Simulation summary

Formula & Symmetry & Theory & Bulk modulus K [GPa] \\
\hline
As$_{2}$TeSe$_{2}$ & P2$_{1}$/c & DFT (r2SCAN) & 14 \\
ScPt6Sb & P4/mmm & r²SCAN+rVV10 & 224 \\
TiGeO$_{3}$ & R$\bar{3}$ & r²SCAN+U+rVV10 & 49 \\
Ni7RuO16 & P-3m1 & r²SCAN+U+rVV10 & 83 \\
Tm$_{2}$GeS & I4$_{1}$/amd & DFT (r2SCAN) & 84 \\
Y$_{4}$AsTe$_{3}$ & Cmmm & DFT (PBEsol) & 69 \\
Cs$_{3}$Sr$_{2}$H$_{7}$ & I4/mmm & DFT (r2SCAN) & 17 \\
LiH$_{5}$C$_{3}$O$_{4}$ & P2$_{1}$/c & r²SCAN+rVV10 & 19 \\